HSE06 predicts that Ca2SnO4 (space group Pbam) (biaxially strained by +3% in the (100) plane, cell otherwise fixed) has a nearest-neighbor distance averaged over all atoms of 2.179 Å, a shortest bond length from Sn to its first coordination sphere of 2.043 Å and a longest Sn bond length in the first coordination shell of 2.175 Å.
SCAN+rVV10 gives La2BiAs (space group P4/mmm) (pressurized to 1 GPa) a mean atomic volume of 32 Å³/atom.
rMS-RPBEl predicts that Zr2C (space group P-3m1) has a mean atomic volume of 17 Å³/atom.
MACE-MPA-0 (machine-learned potential) gives FeIr4In3 (space group P4/mmm) (-2.4% (001) biaxial strain) a strain energy E_s of 5.212 meV atom⁻¹ and a ⟨σ_∥⟩ (tension positive) of -2.510 GPa.
MACE-MPA-0 (machine-learned potential) gives Tl2AsBi (space group I-42d) an E_form of 0.2 eV/atom.
PBEsol gives MnCo2Pb (space group Fm-3m) (+1.5% strain along the [001] axis, no transverse cell relaxation) a nearest-neighbor distance averaged over all atoms of 2.612 Å, a shortest bond length from Co to its first coordination sphere of 2.612 Å and a longest Co bond length in the first coordination shell of 2.612 Å.
HSE06 gives CoRu2Sb (space group Fm-3m) (+3% (111) biaxial strain) a computed bandgap of 0.0 eV.
r2SCAN gives BaSn6 (space group Cmcm) an E_form of -0.2 eV/atom.